First-principles data

When a substitutional tin impurity at the magnesium site (site 1 of 3) in Ca6Mg5Al [#12] (1 in every 10 substituted) is calculated with PBEsol, the a-axis lattice constant is 9.479 Å, the unit-cell parameter b is 16.35 Å, the unit cell dimension c is 5.430 Å, the average bond length at the dopant site (14 nearest neighbors) is 3.564 Å and the atomic volume change ΔΩ/Ω0 is -1.233 %.